Q: What does ωB97X-D3(BJ) give for the gas-phase protolysis Pt(CH3)3Cp + CH3C(O)OH → Pt(CH3C(O)O)(CH3)2Cp + CH4?
A: The r_Pt–O (new bond in product 1) is 2.03 Å, the Mayer bond order of the first product's new platinum–oxygen bond is 0.65, the q_Pt (Hirshfeld, product 1) is 0.56 e, the r_H–C (new bond in product 2) is 1.10 Å and the second-product Mayer bond order for the newly created H–C bond is 1.00.